DFT results

At the v2-sregTM level, a (001) film of Nb2Cu (about 9 Å thick, with Cr for the outermost Nb) shows a DOS within ~0.2 eV of E_F of 0.898 states/eV per atom, a spin polarisation in the vicinity of the Fermi level of -24.09 % and a largest local magnetic moment (spin contribution) of 2.369 μ_B.